Within r2SCAN+rVV10//rev-vdW-DF2, the reaction W((CH3)3CN)2(N(CH3)2)2* + H* → W((CH3)3CN)2(N(CH3)2)* + HN(CH3)2* on W(110) (remark: this method puts whole depositions too far uphill) is found to have a reaction energy E_rxn, non-interacting separate adsorbates of -0.24 eV.